Simulation summary

DFT (r2SCAN) run on an O vacancy with added H near the interface of amorphous SiO2 on amorphous InGaZnO4 (model 2), 1.7 Å into the amorphous SiO2 from interface 1 (remark: one site in one model; includes a wider rearrangement of the stack; the passivant doesn't stay bonded at the defect; an unsure charge correction; its depth differs with its charge; not checked against measurements) finished: binding energy (positive if bound) relative to interstitial H 5.0 Å into the amorphous SiO2 (Fermi level at the VBM of amorphous InGaZnO4) = 1.48 eV